Simulation summary

| compound | symmetry | method | formation energy from the elements [eV atom⁻¹] |
|---|---|---|---|
| ordered Mg0.4Cd0.2Zn0.4Te | I-4m2, no. 119 | HSEsol | -0.73 |